Calculated properties

At the r2SCAN meta-GGA level, ordered Pd3In1.5Ga0.5 [P21/m] shows an electrons per atom (filled shells, Pd 4d) of 9.4, a band centre from the Fermi level (filled shells, Pd 4d) of -3.11 eV, an electrons per atom (filled shells, In 5s) of 1.0, a band centre from the Fermi level (filled shells, In 5s) of -6.58 eV, an electrons per atom (filled shells, In 5p) of 2.0 and a band centre from the Fermi level (filled shells, In 5p) of -3.83 eV.
According to r2SCAN meta-GGA, BaRhIn [C2/m] (remark: metallic, and in good metals electrons carry most of the heat) has a bulk over shear modulus of 2.17, a longitudinal sound speed of 2.91 km/s, a transverse sound speed of 1.55 km/s, a mean sound speed of 1.74 km/s, a Debye temperature of 169 K and a minimum lattice thermal conductivity of 0.36 W/(m K).
According to r2SCAN meta-GGA, TlTaSi3O9 [P-6c2] has a hole mass (in the ab plane) of 3.6 m_e and a hole mass (along c) of 3.3 m_e.
At the r2SCAN meta-GGA level, HfTi2Ni2Pd2As4 [Pm] shows a formation energy of -0.76 eV per atom.
At the r2SCAN + SOC level, CsRb2MnBr5 [I4/mcm] shows a magnetic anisotropy constant of -0.042 MJ/m³ and a magnetic anisotropy energy of -0.083 meV per magnetic atom.
At the r2SCAN meta-GGA level, RbNd2CuS4 [Cmcm] shows an elastic constant (C11) of 108 GPa, an elastic constant (C12) of 33.7 GPa, an elastic constant (C13) of 24.2 GPa, an elastic constant (C22) of 79.0 GPa, an elastic constant (C23) of 38.9 GPa and an elastic constant (C33) of 96.9 GPa.
According to r2SCAN meta-GGA, Ni2BiS [I-42d] has an absorption of a small sphere in water (400 to 700 nm) of 17 μm²/μm³ and an absorption of a small sphere in water (700 to 1350 nm) of 4.3 μm²/μm³.
At the r2SCAN shifted to the HSE06 gap level, LiCaAl3N4 [I41/a] shows a refractive index at 589 nm (across c) of 2.15 and a refractive index at 589 nm (along c) of 2.09.
According to r2SCAN+U, Li5Mn3O8 [P1] has a largest spin moment within a sphere of 3.32 μB.
According to r2SCAN shifted to the HSE06 gap, Cs4UO5 [I4/m] has an onset of direct absorption at 1 per μm of 3.86 eV, a computed onset above band gap of 0.05 eV, an onset of direct absorption at 10 per μm of 4.35 eV, a direct absorption at 589 nm of 0.00 per μm and an efficiency of an ideal solar cell 0.5 μm thick by direct absorption of 0.1 %.
At the r2SCAN meta-GGA level, V6Al2Sn [C2/m] shows a largest spin moment within a sphere of 1.17 μB.
According to r2SCAN meta-GGA, Ca3Pt3Si [C2/m] has a unscreened plasma energy of free electrons of 3.36 eV, a least unscreened plasma energy over polarisations of 2.27 eV, a lowest plasmon of 10.51 eV, a plasmonic quality −ε1/ε2 at 633 nm of 0.21, a sunlight absorbed by an opaque piece of 44 % and a daylight through a 10 nm film of 36 %.
According to r2SCAN meta-GGA, ordered Ga0.5Al0.5F3 [R-3] has an electrons per atom (filled shells, Ga 4s) of 0.4, a band centre from the valence band top (filled shells, Ga 4s) of -5.54 eV, an electrons per atom (filled shells, Ga 4p) of 0.6, a band centre from the valence band top (filled shells, Ga 4p) of -3.32 eV, an electrons per atom (filled shells, Al 3p) of 0.5 and a band centre from the valence band top (filled shells, Al 3p) of -3.07 eV.
According to r2SCAN+rVV10, In3Te [P4/mmm] (remark: metallic, and in good metals electrons carry most of the heat) has a bulk over shear modulus of 2.68, a longitudinal sound speed of 2.72 km/s, a transverse sound speed of 1.36 km/s, a mean sound speed of 1.52 km/s, a Debye temperature of 149 K and a minimum lattice thermal conductivity of 0.33 W/(m K).
At the r2SCAN meta-GGA level, Zr6PdSn2 [P-62m] shows an elastic constant (C11) of 192 GPa, an elastic constant (C12) of 75.6 GPa, an elastic constant (C13) of 94.1 GPa, an elastic constant (C33) of 145 GPa and an elastic constant (C44) of 70.1 GPa.
At the r2SCAN meta-GGA level, Ta7Ir [Pm-3] shows a states at the Fermi level of 0.90 per eV per atom.
At the r2SCAN meta-GGA level, Ti2VNiIr2Al2 [P-4m2] shows an electrons per atom (filled shells, Ti 3d) of 2.9, a band centre from the valence band top (filled shells, Ti 3d) of -2.63 eV, an electrons per atom (filled shells, V 3d) of 3.9, a band centre from the valence band top (filled shells, V 3d) of -1.86 eV, an electrons per atom (filled shells, Ni 3d) of 8.8 and a band centre from the valence band top (filled shells, Ni 3d) of -2.52 eV.
At the r2SCAN+U level, MoP2O7 [P21/c] shows a nearest neighbours (P–O) of 1.49 Å and a nearest neighbours (Mo–O) of 1.97 Å.
According to r2SCAN + SOC, C9H14AgN3O5 [P-1] has a valence spin splitting of 0.00 meV, a valence spin splitting coefficient α of 0.00 eV Å, a conduction spin splitting of 0.00 meV and a conduction spin splitting coefficient α of 0.00 eV Å.
According to r2SCAN+rVV10, Ca2PuTe3 [Immm] has a mean Bader basin volume (Ca) of 14.8 Å³, a mean Bader basin volume (Pu) of 24.5 Å³ and a mean Bader basin volume (Te) of 46.1 Å³.
At the r2SCAN meta-GGA level, Ba5MgAu2 [I4/mcm] shows a formation energy of -0.43 eV per atom.
At the r2SCAN+rVV10 level, TlBr [Cmcm] shows a bulk over shear modulus of 2.68, a longitudinal sound speed of 2.16 km/s, a transverse sound speed of 1.08 km/s, a mean sound speed of 1.21 km/s, a Debye temperature of 113 K and a minimum lattice thermal conductivity of 0.23 W/(m K). Measurements on TlBr (CsCl type, Pm-3m) find a transverse speed of sound of 1.096 km/s (single crystal, 298 K, Hill average of single-crystal constants, ultrasonic pulse). Measurements on TlBr (Pm-3m) find a longitudinal speed of sound of 2.13 km/s (298 K) and a Debye temperature of 114 K (from elastic constants).
According to r2SCAN meta-GGA, Y2Au3Ga5 [P-4m2] has a mean interband ε2 from 800 to 2500 nm of 27.
According to r2SCAN+U, Sr3Fe2RhO9 [P4/mmm] has an interband ε2 (0.5 eV) of 8.6, an interband ε2 (0.75 eV) of 6.6, an interband ε2 (1 eV) of 7.9, an interband ε2 (1.25 eV) of 8.4, an interband ε2 (1.5 eV) of 5.5 and an interband ε2 (2 eV) of 7.5.